We ran revTPSS on Sr2ScLaIr [#123] and found that its computed band gap is 0.00 eV. We ran MS-PBEl on SrCa2Ga4 [#71] and found that its volume is 27.0 Å³/atom. When ordered AlP0.25As0.5Sb0.25 [#111] is calculated with GAM, the elastic constant C13 is 41.33 GPa, the elastic constant C33 is 99.57 GPa, the elastic constant C44 is 50.81 GPa, the Poisson's ratio (Hill average) is 0.227, the Vickers hardness (empirical estimate) is 6.130 GPa and the longitudinal speed of sound in a polycrystal is 5.757 km/s. We ran DFT (LDA) on PH4Br [#129] (remark: without LO-TO splitting) and found that its highest zone-center phonon frequency is 2296 cm-1. When Hf3NbTa4Ge4 [#38] is calculated with MACE-MPA-0 (machine-learned potential), the volume is 18.2 Å³/atom. We ran hybrid DFT (HSE06) on AlB3P2As2 [#35] and found that its computed band gap is 1.19 eV. We ran r2SCAN+D3(BJ) on ordered Sn0.75Ge0.25S0.5Se1.5 [#156] (-1.6% biaxial strain in the (0001) plane) (remark: doubtful: the gap is so narrow that the bands may be crossed or inverted) and found that its computed smallest direct gap is 0.622 eV. We ran hybrid DFT (HSE06) on ordered Ga0.4Al0.6As [#119] and found that its computed smallest direct gap is 1.990 eV. When CaAgCuSi2 [#119] is calculated with DFT (PBEsol), the formation energy is -0.37 eV/atom. We ran DFT (r2SCAN) on Zr2NiIn [#123] (remark: without LO-TO splitting) and found that its highest zone-center phonon frequency is 171 cm-1. We ran DFT (r2SCAN) on MnRuP4 [P2/m] (on the lattice of MnRuAs4) (remark: doubtful; without LO-TO splitting) and found that its highest zone-center phonon frequency is 378 cm-1. When Pb3SnS4 [#12] (-1.5% biaxial strain in the (001) plane) is calculated with DFT (r2SCAN), the longest distance from Pb to its first shell of neighbours is 3.013 Å and the strain normal to the (001) plane is 1.115 %. When Ta2O5 [#65] (+2.4% biaxial strain in the (010) plane, other dimensions held) is calculated with DFT (LDA), the mean electronic relative permittivity is 5.754 and the long-wavelength refractive index (mean over directions) is 2.399. Experiment gives unstrained Ta2O5 (phase not stated) an electronic permittivity of 4.8 and a refractive index of 2.28 (at 400 nm). We ran MS0 on Sc2Au4ZnGa [#123] and found that its density of states within about 0.2 eV of the Fermi level is 0.436 states/eV per atom. We ran DFT (r2SCAN) on PNS [#145] and found that its density is 2.609 g/cm³, its mean distance to the nearest neighbour is 1.742 Å, its lattice constant a is 5.329 Å, its lattice constant c is 5.980 Å and its mean distance from the S site to its 2 nearest neighbours is 2.118 Å. We ran hybrid DFT (HSE06) on Ti2Pt2GePb [#160] and found that its computed band gap is 1.12 eV.